DFT results

r2SCAN gives K interstitial in a-Sc2O3 (q = +1, ensemble mean over amorphous models, lowest-energy site in each) (remark: this method missed its lab check; a learned potential made the glass) a distance from K to its nearest atom of 2.44 Å.